amorphous HfO2 with 6.7 OH/nm², reaction O-[C5H10F3Si]* + Hf(NMe2)4 → O-Hf(NMe2)3* + [C5H10F3Si]NMe2 (Hf(NMe2)4 = tetrakis(dimethylamido)hafnium) at a full inhibitor layer of (dimethylamino)dimethyl(3,3,3-trifluoropropyl)silane (bound by SiMe2(C2H4CF3)(NMe2) + H* → SiC5H10F3* + C2H7N; 1.7 per nm²), cell footprint 1.19 nm², gas pressure set to 10 Pa
functional: transition-state theory on optB88-vdW//r2SCAN+rVV10
remark: not checked against measurements; an unconfirmed saddle; one patch of a glass that a learned potential made; other bonds change too; with estimated vibrations
log10 of the net rate per site in s⁻¹, ignoring competing reactions (150 °C): -13.4
log10 of the net rate per site in s⁻¹, ignoring competing reactions (250 °C): -12.5
log10 of the net rate per site in s⁻¹, ignoring competing reactions (350 °C): -11.8